Calculated properties

Q: What does r2SCAN+rVV10 give for a vacuum-separated Hf0.5Zr0.5O2 (110) slab containing 8 cation planes and constructed from the non-centrosymmetric orthorhombic structure (space group Pca2_1) (polar axis c, Hf and Zr in alternate planes, with 3 HCl taken up on each face per 37 Å² cell) (remark: the same calculation in HSE06 missed its lab check; sensitive to the arrangement of H; the k-mesh can miss a band edge)?
A: The ionisation energy from the bulk band edge (mean of both faces) is 8.68 eV.

Task: estimate the r2SCAN+rVV10 result for an isolated slab with 8 metal-atom layers built from bulk P21/c ZrO2 in the (-101) orientation (at -1.5% biaxial strain, bare) (remark: not checked against measurements; the k-mesh can miss a band edge).
Answer: ionisation energy I (mean of top and bottom faces) 6.58 eV, average electron affinity (EA) of the top and bottom surfaces 2.54 eV and computed band gap (counting any surface states) 4.04 eV

Q: What does r2SCAN+rVV10 give for a free-standing (100)-oriented film of polar orthorhombic HfO2 (Pmn21, 3 cation layers thick) (indexed on a 3.4 × 5.1 × 3.8 Å cell, bare) (remark: not checked against measurements; it may have no barrier to the lower form; only metastable; the k-mesh can miss a band edge)?
A: The ionisation energy I (mean of top and bottom faces) is 5.20 eV, the average electron affinity (EA) of the top and bottom surfaces is 2.22 eV and the computed band gap (counting any surface states) is 2.98 eV.